DFT results

* B31 nickel monosilicide, (001) surface plane, 13.8 Å film: r2SCAN meta-GGA avg. NN distance rNN 2.261 Å, slab thickness d between the centres of the outermost atoms 12.52 Å, smallest interatomic separation 2.232 Å
* SnAu (space group Pm-3m), (110) surface, 12.3 Å film: r2SCAN meta-GGA avg. NN distance rNN 2.958 Å, slab thickness d between the centres of the outermost atoms 9.920 Å, smallest interatomic separation 2.947 Å
* intermetallic BaSrZnAl (space group R3m, #160), (11-20) surface plane, 4.5 Å film: r2SCAN meta-GGA avg. NN distance rNN 2.866 Å, slab thickness d between the centres of the outermost atoms 2.577 Å, smallest interatomic separation 2.494 Å
* intermetallic LaPtPdAl2 (space group P4/nmm, #129), (100) surface plane, 4.4 Å film: r2SCAN meta-GGA avg. NN distance rNN 2.556 Å, slab thickness d between the centres of the outermost atoms 3.176 Å, smallest interatomic separation 2.427 Å
* Zr2Ti3RuN6 (zirconium titanium ruthenium nitride) (space group C2/m, #12), (010) surface plane, 9.2 Å film: r2SCAN meta-GGA avg. NN distance rNN 2.088 Å, slab thickness d between the centres of the outermost atoms 7.618 Å, smallest interatomic separation 1.973 Å
* α-osmium tetraphosphide, (010) surface plane, 4.7 Å film: HSE06 hybrid DFT avg. NN distance rNN 2.218 Å, slab thickness d between the centres of the outermost atoms 4.170 Å, smallest interatomic separation 2.204 Å
* CoPdP (cobalt palladium phosphide) (space group P4/nmm, #129), (100) surface plane, 5.3 Å film: r2SCAN meta-GGA avg. NN distance rNN 2.234 Å, slab thickness d between the centres of the outermost atoms 3.674 Å, smallest interatomic separation 2.146 Å
* RbCsSb2S4 (space group C2, #5), (100) surface plane, 15.8 Å film: HSE06 hybrid DFT avg. NN distance rNN 2.639 Å, slab thickness d between the centres of the outermost atoms 14.27 Å, smallest interatomic separation 2.390 Å